Computed values

PBE gives a slab model of the (111) surface of CdF2 (~10 Å thick, outermost F replaced by H) a thickness between the outermost atoms of 7.731 Å and a shortest interatomic distance between a substituted site and the remainder of the film of 2.338 Å.

PBE gives a Ge atom occupying a Bi lattice site in BiLi6Sb (#166) (biaxial ε_∥ = -0.5% in (0001) ({111} in cubic indices), 1/4 substitution) (remark: doubtful: it includes the strain energy of another functional's geometry) a substitutional energy of 0.87 eV.